First-principles data

Task: estimate the PBEsol result for monoclinic hafnium(IV) oxide(010) (film thickness 7.7 Å).
Answer: surface formation energy 2.71 J m⁻²

Task: estimate the PBEsol result for the (10-10) surface of Ga5AlN6 [P31m] (14.3 Å film).
Answer: surface formation energy 1.89 J m⁻²